Simulation summary

hexagonal La (0001)/rutile RuO2 (110) interface / r2SCAN+rVV10 / work of separation (WoS) 4.93 J/m^2 / closest atomic contact across the interface 2.24 Å / contact potential difference -2.06 eV
NaLa2(CO3)3F in P-6m2 / r²SCAN / r²SCAN adhesion energy per unit area on palladium (001) 0.53 J/m^2 / r2SCAN interface energy with Pd(001) 2.02 J/m^2 / wetting ratio with the palladium (001) surface calculated using the r²SCAN meta-GGA 0.15
rhombohedral KPrO2 (0001)/orthorhombic Zn2SnO4 (101) [spinel (111)] heterojunction / r2SCAN+rVV10 with HSE06 band edges (remark: 4f levels left out) / valence band discontinuity ΔEv (positive if higher in KPrO2) 1.26 eV / conduction band discontinuity ΔEc (positive if higher in KPrO2) 3.47 eV
CdBr2 on PdS2 / r2SCAN+rVV10 with HSE06 band edges / conduction band discontinuity ΔEc (positive if higher in CdBr2) 0.435 eV
half-Heusler TaRuSb (110)/monoclinic HfSe3 (001) interface / r2SCAN+rVV10 / work of separation (WoS) 1.29 J/m^2 / closest atomic contact across the interface 2.55 Å / dipole-induced potential shift at the interface -0.346 eV
P4/nmm CuMnAs(100) on P21/c Ba2Bi2O5(100) / r2SCAN+rVV10 with HSE06 band edges (remark: this method failed a lab check: a barrier's change between two metals on one substrate) / electron Schottky barrier 0.581 eV / hole Schottky barrier 2.15 eV
orthorhombic CsCuO (110)/hexagonal MoSe2 (0001) heterojunction / r2SCAN+rVV10 with HSE06 band edges / valence band discontinuity ΔEv (positive if higher in CsCuO) 0.723 eV / conduction band discontinuity ΔEc (positive if higher in CsCuO) 1.51 eV
SnGe3 in P-4m2 / r²SCAN / D_calc 5.42 g/cm³ / energy relative to competing phases 48 meV atom⁻¹ / energy of cohesion 3.68 eV atom⁻¹ / density of states at the Fermi level 0.02 per eV per atom
Cu2Mg3(AsO4)3 in C2/c / r2SCAN+rVV10 / bulk modulus K 122 GPa
tetragonal SnF4 (001)/tetragonal InGaAs2 (001) [zincblende (100)] interface / r2SCAN+rVV10 / work of separation (WoS) 0.580 J/m^2 / closest atomic contact across the interface 2.34 Å / dipole-induced potential shift at the interface 2.46 eV
Im-3m Ta(110) on R-3c Al2O3(0001), fit 3 / r2SCAN+rVV10 with HSE06 band edges (remark: this method failed a lab check: a barrier's change between two metals on one substrate) / electron Schottky barrier 3.95 eV / hole Schottky barrier 4.25 eV
K0.5Na0.5TaO3/K0.5Na0.5SbO3 interface (substrate: LaGa0.25Sc0.75O3(001)) / a dielectric-dependent hybrid + spin-orbit coupling (remark: this method failed a lab check: barrier for electrons) / conduction band discontinuity ΔEc (positive if higher in K0.5Na0.5SbO3) -2.29 eV
In0.375Al0.125Ga0.5Sb/Al0.8125Ga0.1875Sb on In0.1875Ga0.8125Sb(001) / HSE06 + spin-orbit coupling / conduction band discontinuity ΔEc (positive if higher in Al0.8125Ga0.1875Sb) 0.498 eV / valence band discontinuity ΔEv (positive if higher in In0.375Al0.125Ga0.5Sb) 0.371 eV / calculated band gap of In0.375Al0.125Ga0.5Sb 0.519 eV / calculated band gap of Al0.8125Ga0.1875Sb 1.39 eV
orthorhombic CuTe (001)/defect chalcopyrite ZnIn2Te4 (100) interface / r2SCAN+rVV10 with HSE06 band edges (remark: this method failed a lab check: a barrier's change between two metals on one substrate) / electron Schottky barrier 0.408 eV / hole Schottky barrier 1.04 eV
hexagonal Li3As (0001)/trigonal SnS2 (0001) heterojunction / r2SCAN+rVV10 with HSE06 band edges / valence band discontinuity ΔEv (positive if higher in Li3As) 2.00 eV / conduction band discontinuity ΔEc (positive if higher in Li3As) 0.794 eV
Im-3m W(111) on Pa-3 FeS2(100) / r2SCAN+rVV10 with HSE06 band edges (remark: this method failed a lab check: a barrier's change between two metals on one substrate) / electron Schottky barrier 0.402 eV / hole Schottky barrier 1.84 eV
F-43m TiNiSn(110) on Pm-3m BaSnO3(100), fit 3 / r2SCAN+rVV10 / work of separation (WoS) 2.69 J/m^2 / closest atomic contact across the interface 1.86 Å / dipole-induced potential shift at the interface 0.593 eV
Im-3m Li(100) on Pm-3n V3Sb(100) / r2SCAN+rVV10 / work of separation (WoS) 1.75 J/m^2 / closest atomic contact across the interface 2.69 Å / contact potential difference -0.599 eV
monoclinic Sc2O3 / DD-RSH-CAM / calculated DD-RSH-CAM Eg(min. direct) − Eg(fundamental) 0.29 eV
WSeS/MoTe2 heterobilayer / HSE06 with r2SCAN's spin-orbit shift / calculated band gap of MoTe2 1.37 eV / calculated band gap of WSeS 1.90 eV
Fm-3m LaH2(111) on P63/mmc Nb2GaC(0001) / r2SCAN+rVV10 / work of separation (WoS) 2.38 J/m^2 / closest atomic contact across the interface 1.98 Å / contact potential difference -2.31 eV
Al0.875Ga0.125As/GaAs0.875Sb0.125 on GaAs(001) / HSE06 + spin-orbit coupling / conduction band discontinuity ΔEc (positive if higher in GaAs0.875Sb0.125) -0.183 eV / valence band discontinuity ΔEv (positive if higher in Al0.875Ga0.125As) -0.725 eV / calculated band gap of Al0.875Ga0.125As 1.96 eV / calculated band gap of GaAs0.875Sb0.125 1.06 eV
Sb(0001) on Sc2Si2O7(110) (thortveitite structure) / r2SCAN+rVV10 (remark: this method failed a lab check: a work of adhesion's change between two substrates) / interfacial cleavage energy 0.340 J/m^2 / adhesion work (no more than twice the surface energy of the metal) 0.336 J/m^2 / contact angle (CA) 83.2 degrees
BiOBr/ZrSeS heterobilayer / HSE06 with r2SCAN's spin-orbit shift / calculated band gap of ZrSeS 1.38 eV / calculated band gap of BiOBr 3.08 eV
Pm-3m RuAl(100) on I-42d ZnSiAs2(100) / r2SCAN+rVV10 with HSE06 band edges (remark: this method failed a lab check: a barrier's change between two metals on one substrate) / electron Schottky barrier 0.983 eV / hole Schottky barrier 0.711 eV
monoclinic ZnAs2 (100)/PbFCl-type NdSF (001) heterojunction / r2SCAN+rVV10 with HSE06 band edges (remark: 4f levels left out) / valence band discontinuity ΔEv (positive if higher in ZnAs2) 1.75 eV / conduction band discontinuity ΔEc (positive if higher in ZnAs2) 0.581 eV
hexagonal Si3N4 (10-10)/rhombohedral Sb2Te3 (0001) heterojunction / r2SCAN+rVV10 with HSE06 band edges / valence band discontinuity ΔEv (positive if higher in Si3N4) -1.94 eV / conduction band discontinuity ΔEc (positive if higher in Si3N4) 3.63 eV
In0.125Ga0.875N/Al0.9375Ga0.0625N interface (substrate: GaN(0001)) / HSE06 + spin-orbit coupling (remark: this method failed a lab check: barrier for holes) / valence band discontinuity ΔEv (positive if higher in In0.125Ga0.875N) 0.608 eV
Be2Si2AsP3 in C2 / HSE06 / calculated Eg (direct) 1.79 eV / calculated energy gap including spin-orbit interaction 1.64 eV
hexagonal Co (0001)/rhombohedral CdCN2 (01-12) interface / r2SCAN+rVV10 / closest atomic contact across the interface 1.99 Å / dipole-induced potential shift at the interface 1.40 eV
ZrNbAl6 in P4/mmm / r²SCAN / magnetic moment per atom 0.00 μ_B/atom
fcc Ni (111)/trigonal Co2AlSi2 (0001) interface / r2SCAN+rVV10 / work of separation (WoS) 4.04 J/m^2 / closest atomic contact across the interface 2.13 Å / contact potential difference -0.311 eV